Calculated properties

CrIn3O6 (No. 148)
functional: r2SCAN+U
electrons per atom (filled shells, O 2p): 4.9
band centre from the valence band top (filled shells, O 2p): -2.75 eV